Computed values

| compound | space group | case | method | remark | result |
|---|---|---|---|---|---|
| amorphous Ga-Zn oxide (Ga:Zn = 5:1) | - | O atom (bonded to 1 Ga and 2 Zn; 3.85 Å from the defect) at an O vacancy holding two H (charge +2; as one H on metal and a hydroxyl; the missing O was bonded to 3 Ga; nearest metals Ga at 1.6 Å, Ga at 2.6 Å, Ga at 3.0 Å, Ga at 3.3 Å and Ga at 3.3 Å) | r2SCAN meta-GGA | such values missed their lab check; a learned potential made the glass | quadrupole coupling C_Q of ¹⁷O 5.24 MHz; field-gradient asymmetry η 0.66 |
| amorphous InGaZnO4 of low density (5.24 g/cm³) | - | In atom (bonded to 5 O; to 4 O without the defect; 3.94 Å from the defect) at an O vacancy with one H 3.7 Å away (charge -1; as H on metal; the missing O was bonded to 1 In and 2 Zn; the metals nearest to the vacant site are In at 1.7 Å, Zn at 1.8 Å, Zn at 1.9 Å, Zn at 2.5 Å and Zn at 3.2 Å) | HSE06 on r2SCAN geometries | such values missed their lab check, which had only other elements; a learned potential made the glass; metals trap two of the electrons, and in HSE06 such forms are almost never as stable as charge +1; the sign means little, as η is near 1 | quadrupole coupling C_Q of ¹¹⁵In -201 MHz |
| hydroxylated α-cristobalite SiO₂(101) (single silanols, 4.9 OH/nm²) | - | C atom (in C7H9MgO3; bonded to H, 2 C and Mg) of the adsorbed product of the step O-Mg(EtCp)* + O3 → O-Mg(EtCpO3)* (earlier: Mg(EtCp)2 binds at O-H and loses EtCp as EtCpH), coverage 0.61 per nm² | PBEsol ΔSCF on r2SCAN+rVV10 geometries | its lab check passed, but had no case like this; the product may have lower forms | core-level C 1s binding energy (from the vacuum level of the adsorbate-free surface, calibrated to one measured line) 288.87 eV |
| interstitial H near the Al₂O₃/GaAs(001) interface, the GaAs being As-terminated | - | 1.0 Å into the GaAs from interface 2, the lower As-terminated (001) face of GaAs against Al2O3, bonded to 1 As at charge +1, bonded to 1 As at charge -1 | TASK | one site in one model; a metastable level in HSE06; the same calculation in HSE06 missed its lab check | transition level above valence band of GaAs (+1/0) 1.29 eV; transition level above valence band of GaAs (0/-1) 0.56 eV |
| gaseous AlCl2(hfac) | - | name: dichloro(hexafluoroacetylacetonato)aluminium | binary-encounter-Bethe (BEB) theory on G0W0 levels//ωB97X-D3(BJ) | not checked against measurements | total electron-impact ionization cross section at 12 eV 0.0927 Å²; total electron-impact ionization cross section at 15 eV 1.77 Å²; total electron-impact ionization cross section at 20 eV 5.91 Å²; total electron-impact ionization cross section at 30 eV 13.9 Å²; total electron-impact ionization cross section at 50 eV 22.0 Å²; total electron-impact ionization cross section at 70 eV 24.9 Å² |
| the aqueous equilibrium [Sn(C6H5O7)(H2O)]⁻ ⇌ [Sn(C6H4O7)(H2O)]²⁻ + H⁺ | - | ligand, in any protonation state: citrate | PBE0-D3(BJ)/SMD//B3LYP-D4 with no outer waters and a literature proton hydration energy | the same calculation in ωB97M-V/SMD missed its lab check; the method's mean absolute error on like measurements is 4.1 log units | pKa at 25 °C 10.1 |
| wurtzite-structure GaN containing 8.33 at.% beryllium and 8.33 at.% hafnium relative to total cations | - | stress-free, one quasi-random Ga40Be4Hf4N48 cell | r2SCAN+rVV10 | - | mean Born effective charge of Ga (perpendicular to c) 2.65 e; mean Born effective charge of Ga (along c) 2.79 e; mean Born effective charge of Be (perpendicular to c) 1.87 e; mean Born effective charge of Be (along c) 2.01 e; mean Born effective charge of Hf (perpendicular to c) 3.53 e; mean Born effective charge of Hf (along c) 3.98 e |
| aqueous cleavage of the Ga-O bond of Ga(OH)2(H2O)-OIn(OH)2(H2O) (a cluster model of an oxide of In, Ga, Zn or Sn, such as IGZO or ITO) by HF2⁻ | - | 3 further explicit waters, etchant at 1 mol/L, a path on which the metal first binds the new group | ωB97M-V/C-PCM//B3LYP-D4 | this method missed its lab check; the change with temperature is unreliable; rough, as its top isn't a saddle; the metal has fewer neighbors than in many solids, so may react far more easily than its film; the metal may hold too few waters; ωB97M-V's barriers on metals are below measured ones; forms with a further bridge, which can be much lower, were left out | log10 of the Eyring rate per bond in s⁻¹ (80 °C, 1 mol/L of etchant) 8.1 |
| am-In₂O₃ | - | O atom (bonded to 3 In; 3.68 Å from the defect) at interstitial H (charge -1; as a hydroxyl; nearest metals In at 2.6 Å, In at 2.7 Å, In at 2.7 Å, In at 2.9 Å and In at 3.5 Å) | HSE06 on r2SCAN geometries | such values missed their lab check; a learned potential made the glass; it may ionize in a larger cell; metals trap two of the electrons, and in HSE06 such forms are almost never as stable as charge +1; includes a lasting rearrangement of the glass | quadrupole coupling C_Q of ¹⁷O 5.37 MHz |
| Ge(100)-(2×1), with one H on each dimer atom | - | etch step (*Ge)2(*GeH)Ge• + CH3Cl(g) → (*Ge)2(*GeH)GeCl + CH3(g) (the dangling bond taking Cl from CH3Cl), 1.28 nm² cell | r2SCAN+rVV10 | - | Ge-Cl distance at the transition state (a bond that the reaction forms) 2.43 Å; Cl-C distance at the transition state (a bond that the reaction breaks) 2.14 Å; lower bound on the transition state's imaginary frequency 329 cm-1 |
| ZrO₂ in the tetragonal P42/nmc phase with 3.12% strontium and 6.25% niobium substitution on the cation sublattice | - | stress-free, one quasi-random Zr29Nb2SrO64 cell | DFT-LDA | the same calculation in r2SCAN+rVV10 missed its lab check | energy relative to the polar Pca21 phase -7.6 meV per formula unit |
| hydroxyl-covered monoclinic HfO₂(1̄11) with OH densities of 2.3 nm⁻² (terminal) and 2.3 nm⁻² (bridging) | - | surface Hf atom (bonded to 6 O, and to Cl of the adsorbate; 1.9 Å below the adsorbate-free surface's top heavy atom; one of 2 alike) beside the adsorbed product of the step O-MoCl4* + H2O → O-MoCl3(OH)* + HCl (earlier: MoCl5 binds at O-H and loses Cl as HCl), coverage 0.76 per nm² | PBEsol ΔSCF on r2SCAN+rVV10 geometries | its lab check passed, but had no case like this; its calibration, in a metal, may not carry over; the product may have lower forms; less sure for a transition metal in a compound | core-level Hf 4f7/2 binding energy (from the vacuum level of the adsorbate-free surface, calibrated to one measured line) 21.05 eV |
| amorphous phase of In-Ga-Zn-O with 1:4:1 cation stoichiometry | - | Zn atom (neighbours O at 1.88, 1.97, 2.01 and 2.09 Å; nearest metal Zn at 2.83 Å), defect-free, quenched sample 4 | r2SCAN ΔSCF | not checked against measurements; a learned potential made the glass | core-level Zn 2p binding-energy shift (relative to its element's mean in the defect-free film) -0.10 eV |
| a Si vacancy near the interface of Hf0.5Zr0.5O2/SiO2 on Si(001) | - | 7.2 Å into the Si from interface 1, the upper (001) face of Si against SiO2, at a site bonded to 4 Si | r2SCAN meta-GGA | one site in one model; a nearby site is lower; a lower state of another sort isn't counted; the defect moves or rebonds away from this site; the same calculation in HSE06 missed its lab check | transition level above valence band of Si (0/-1) 0.36 eV |
| reaction Ir(EtCp)(chd)* → Ir(chd)* + (EtCp)* on Ir(111) precovered with 7.4 O per nm² | - | 1.61 nm² cell, chd: 1,3-cyclohexadiene | harmonic transition-state theory on r2SCAN+rVV10//rev-vdW-DF2 | the same calculation in rev-vdW-DF2 missed its lab check on clean surfaces' barriers; any barrier to entering the layer is left out; only an estimate, as no saddle converged; may be too fast, as any rise to the separated fragments isn't counted | log10 of the reaction probability per collision from the gas (300 °C, if the layer doesn't block it) -0.1 |
| Pd₂Si | No. 189 | chlorine interstitial defect (Clᵢ), most stable site, Cl next to 9 Pd and 2 Si, host Si displaced off the lattice sites, Cl taken from HCl with release of H2 | RPBE on rescaled r2SCAN geometries | not checked against measurements | solution energy (without zero-point energy) 3.31 eV; solution energy (with zero-point energy from r2SCAN) 3.30 eV |
| adsorbed Al(CH₂CHCH₂)(C₂H₅)₂ on Al-terminated Ni₂Al₃(101̄1) | - | - | RPBE//rev-vdW-DF2 | the same calculation in rev-vdW-DF2 missed its lab check | adsorption energy (negative if bound) -0.99 eV; formation energy (against Al(s), CH4(g) and H2(g)) 5.95 eV |
| bare Si0.5Ge0.5(100), with buckled dimers (p(2×2)) | - | surface Si atom (bonded to Si and 2 Ge, and to O of the adsorbate; 0.5 Å below the adsorbate-free surface's top heavy atom) beside intact adsorbed O3, coverage 0.82 per nm² | HSE06 ΔSCF on r2SCAN+rVV10 geometries | one random arrangement of the alloy; at best metastable, as a reacted form is lower | core-level Si 2p3/2 binding energy (from the vacuum level of the adsorbate-free surface, calibrated to one measured line) 104.64 eV; core-level Si 2p3/2 binding-energy shift (relative to the substrate's own line) 0.42 eV |
| CH₂CHCH₂* + O* → CH₂CHCH* + OH* on Rh(100) | - | - | optB88-vdW//rev-vdW-DF2 | the same calculation in rev-vdW-DF2 missed its lab check | activation barrier from the separately adsorbed reactants 1.13 eV |
| AlN | No. 186 | interstitial carbon at an a-type threading edge dislocation (TED), Burgers vector 1/3⟨11-20⟩, line along [0001], glide plane (1-100), core structure: 4 ring, one defect per 10.0 Å of line | r2SCAN meta-GGA | not checked against measurements | transition level above the bulk valence band (+2/+1, at the core) 1.89 eV; transition level above the bulk valence band (+1/0, at the core) 2.07 eV; transition level above the bulk valence band (0/-1, at the core) 2.29 eV; transition level above the bulk valence band (-1/-2, at the core) 3.05 eV; transition level above the bulk valence band (+2/+1, in the bulk) 1.46 eV; transition level above the bulk valence band (+1/0, in the bulk) 2.20 eV |
| amorphous In-Ga-Zn oxide (In:Ga:Zn = 1:3:6) | - | O atom (neighbours Ga at 1.89 Å (which has 4 O), Zn at 2.00 Å (4 O), In at 2.15 Å (5 O), Zn at 2.16 Å (3 O); 2.4 Å from the defect) at an O vacancy (charge 0; the missing O was bonded to 1 Ga and 3 Zn; nearest metals Zn at 1.5 Å, Ga at 2.2 Å, Zn at 2.4 Å, Zn at 2.6 Å and Ga at 3.1 Å) | r2SCAN with a full core hole | such values missed their lab check; a learned potential made the glass; it may ionize in a larger cell | shift of the onset of the O K-edge absorption (relative to the same atom without the defect) -0.66 eV; shift of the centroid of the O K-edge absorption (relative to the same atom without the defect) -0.38 eV |
| amorphous SiOCN (hydrogen content 11 at.%, cell composition Si₄₀O₄₀N₁₈C₁₀H₁₄) | - | reaction Si-C + HBr → Si-Br + H-C of one molecule with one Si-C bond, at one 1.86 Å bond picked as typical, with the attacked Si bonded to 2 O, 1 N and 1 C, and the leaving C to 2 H and 2 Si at angles of 109°, 110° and 112° to the bond | PBE0-D3(BJ) on r2SCAN+rVV10 geometries | the same calculation in r2SCAN+rVV10 missed its lab check on reaction energies; the glass is a bond-switching model | reaction energy (from the free gas and the empty glass, negative if favourable) -0.12 eV |
| amorphous Ga2O3 | - | O atom (bonded to 3 Ga; 3.78 Å from the defect) at interstitial H (charge +1; as a hydroxyl; nearest metals Ga at 2.5 Å, Ga at 2.5 Å, Ga at 2.8 Å, Ga at 2.9 Å and Ga at 3.2 Å) | HSE06 on r2SCAN geometries | such values missed their lab check; a learned potential made the glass; includes a lasting rearrangement of the glass | quadrupole coupling C_Q of ¹⁷O 6.26 MHz |
| HfZrO4 | Pc | Al on Hf's site next to N on O's site, polar orthorhombic phase, Hf and Zr in alternate (001) planes, charge +1, spin 1/2, on the O site with 2 Hf and 1 Zr at a mean 2.11 Å, about C1 symmetry, nucleus: O with 2 Zr at 2.03 to 2.15 Å and 1 Hf at 2.09 Å, 2.61 Å from the atom with the most spin | HSE06 hybrid DFT | - | principal ¹⁷O hyperfine value (smallest in size) -4.15 MHz; principal ¹⁷O hyperfine value (middle in size) -4.41 MHz; principal ¹⁷O hyperfine value (largest in size) -19.2 MHz; core-polarization part of the isotropic ¹⁷O hyperfine coupling 3.89 MHz |